First-principles data

compound, space group, system, functional, result
Nb3HfO8, "Immm, no. 71", -, GGA-PBE, cell length a 6.121 Å; lattice parameter b 6.871 Å; c lattice constant 6.970 Å; ρ_calc 6.630 g/cc; ⟨dNN⟩ 2.052 Å
InAl3O6, R3, -, HSE06@PBE, theoretical energy band gap 5.17 eV
NbTaN2, "P-6m2, no. 187", (0001) in-plane biaxial strain of +2%, DFT-LDA, electronic DOS in a window of about ±0.2 eV centered on the Fermi energy 0.217 states/eV per atom; average vF 4.629 10⁵ m/s
Mg2SeSO2, "R3m, no. 160", -, GGA-PBEsol, electronic DOS in a window of about ±0.2 eV centered on the Fermi energy 0.240 states/eV per atom
2H-SnS2, "P-3m1, no. 164", (0001) in-plane biaxial strain of +0.8%, PBEsol+D3, conduction-band effective mass 0.35 m_0
gamma-GeTe, "Pnma, no. 62", -, rSCAN, theoretical smallest valence-to-conduction band gap at the same k-point 0.292 eV
Al2GaIn4P7, "R3m, no. 160", -, GGA-PBE, theoretical energy band gap 0.91 eV
V3NbSe8, "C2/m, no. 12", -, DFT-LDA, magnetic moment per atom 0.27 μ_B/atom
NiPt4Si5, "P3m1, no. 156", -, GGA-PBEsol, electronic DOS in a window of about ±0.2 eV centered on the Fermi energy 0.370 states/eV per atom
GeSiO4, "P2/c, no. 13", (001) in-plane biaxial strain of +2%, r²SCAN, conduction-band effective mass 0.31 m_0
In3GaPAs3, R3m, -, GGA-PBE, mean atomic volume 27.4 Å³/atom
HfSiO4, "Ima2, no. 46", under uniaxial strain of +0.5% in the [100] direction, GGA-PBE, longest center-to-vertex distance in the Hf coordination polyhedron 1.953 Å; average transverse strain -0.148 %